* clean anatase TiO$_2$(101), Cl atom (bonded to Mo; one of 2 alike) of intact adsorbed MoOCl4, surface coverage 0.86 nm⁻²: HSE06 ΔSCF on r²SCAN+rVV10 geometries (remark: its lab check passed, but had no case like this; partly dissociated, with a bond stretched by over 18%; at best metastable, as a reacted form is lower; less sure, as electrons probably drifted into a level that the hole pulls down) Cl 2p3/2 core ionization energy (relative to the vacuum level of the surface with no adsorbate, calibrated using one experimental peak) 204.11 eV
* amorphous In-Ga-Zn oxide (In:Ga:Zn = 1:1:2), O atom (neighbours Ga at 1.91 Å (which has 4 O), Zn at 1.94 Å (4 O), Zn at 1.99 Å (3 O), Zn at 2.13 Å (4 O); 2.28 Å from the defect) at an O vacancy (charge +2; the missing O was bonded to 1 Ga and 3 Zn; nearest metals Zn at 2.2 Å, Zn at 2.3 Å, Zn at 2.3 Å, Ga at 2.7 Å and Zn at 3.2 Å): LAK on r²SCAN geometries (remark: such values missed their lab check; a learned potential made the glass; the sign means little, as η is near 1) ¹⁷O QCC (C_Q) 2.00 MHz, EFG tensor asymmetry 0.90
* the reaction Ir(hfac)(CO)2* → Ir(CF3C(O)CC(CF3)O)(CO)2* + H* on Ir(211) precovered with 7.7 CO per nm², 1.82 nm² cell, hfac: hexafluoroacetylacetonate: harmonic transition-state theory on optB88-vdW//rev-vdW-DF2 (remark: the same calculation in rev-vdW-DF2 missed its lab check on clean surfaces' barriers; may be too fast, as any rise to the separated fragments isn't counted) log10 of the reactive sticking coefficient at 300 °C, neglecting site blocking by the layer -7.6
* adsorbate-free Pt(111), surface Pt atom (bonded to H and 9 Pt; level with the adsorbate-free surface's top heavy atom; one of 6 alike) beside reacted B2H6 (split into B2H3 (on Pt) and 3 × H (on Pt)), surface coverage 0.94 nm⁻²: r²SCAN+rVV10 (remark: other products may be lower) bond length d(Pt-H) 1.83 Å, Pt-Pt bond length (min) 2.71 Å, longest Pt–Pt bond length 2.85 Å
* a-MgAl$_2$O$_4$, one Kr atom: transition-state theory on PBE0-D3(BJ) on r²SCAN+rVV10 geometries (remark: not checked against measurements; a learned potential made the glass; uncertain by an order of magnitude or more; a real film may be far more permeable; in some cells a lower path may be missing, or the top is approximate, as no saddle converged) log₁₀[P/(mol m⁻¹ s⁻¹ Pa⁻¹)] for the dilute gas at 25 °C, 5-cell median -108.1, log₁₀[P/(mol m⁻¹ s⁻¹ Pa⁻¹)] for the dilute gas at 200 °C, 5-cell median -73.5, log₁₀[P/(mol m⁻¹ s⁻¹ Pa⁻¹)] for the dilute gas at 400 °C, 5-cell median -55.9
* MoP [P-6m2, no. 187], WC prototype, [0001] tensile loading, all other stresses zero: r2SCAN meta-GGA (remark: past the first instability in r2SCAN) stored elastic energy at 17.5% elongation 377.7 meV per atom, stored elastic energy at 20% elongation 456.9 meV per atom, stored elastic energy at 22.5% elongation 537.9 meV per atom, stored elastic energy at 25% elongation 620.8 meV per atom, stored elastic energy at 27.5% elongation 705.5 meV per atom, stored elastic energy at 30% elongation 792.2 meV per atom
* near-interfacial V_O defect containing 2 added F atoms, m-HfO$_2$(001) on a-SiO$_2$, at a depth of 0.8 Å in monoclinic HfO$_2$ from interface 2: r2SCAN meta-GGA (remark: one site in one model; a lower state of another sort isn't counted; not checked against measurements) binding energy (positive if bound) relative to 2 separate atoms of interstitial F 3.4 Å into the monoclinic HfO2 (Fermi level at the VBM of monoclinic HfO2) 6.00 eV, binding energy (positive if bound) relative to 2 separate atoms of interstitial F 3.4 Å into the monoclinic HfO2 (Fermi level at mid-gap of monoclinic HfO2) 6.00 eV
* an SnS-type monolayer of SiGeTe2 (Si and Te above, Ge and Te below), uniform polarization reversal at fixed lattice, at the transition state: r²SCAN+rVV10 (remark: not checked against measurements) min. Ge-Te bond length (Ge CN 5) 2.68 Å, largest Ge–Te interatomic distance for Ge with 5 neighbours 3.18 Å, min. Si-Te bond length (Si CN 5) 2.62 Å, largest Si–Te interatomic distance for Si with 5 neighbours 3.24 Å